Calculations on monoclinic Si2GeC (space group Cm, monoclinic) with PBE+D3 yield a DOS within ~0.2 eV of E_F of 0.121 states/eV per atom.
Calculations on KSn2 (space group Fd-3m) (on the lattice of KBi2) with r²SCAN yield a mean nearest-neighbour (NN) spacing of 3.568 Å and a mean distance d_avg of the 6 nearest atoms from the Sn site of 3.374 Å.
With GGA-PBEsol, we obtain for rhombohedral Sn3GeTe3Se (space group R3m, rhombohedral) (-3% biaxial strain in the (0001) plane) a strain-induced change in total energy of 9.923 meV atom⁻¹ and a mean in-plane normal stress in the tension-positive convention of -1.613 GPa.
With GGA-PBEsol, we obtain for SnSi2CGe2 (space group Imm2) (-1% biaxial strain in the (001) plane) a strain-induced change in total energy of 1.825 meV atom⁻¹ and a mean in-plane normal stress in the tension-positive convention of -1.505 GPa.